First-principles data

When an O atom (bonded to 2 In and 1 Ga at 1.87 to 2.24 Å) in amorphous InGaZnO4 generated with a cooling rate of 270 K/ps (pristine, quenched model 2) is calculated with LAK on r2SCAN geometries (remark: such values missed their lab check; a learned potential made the glass), the quadrupole coupling C_Q of ¹⁷O is 4.07 MHz.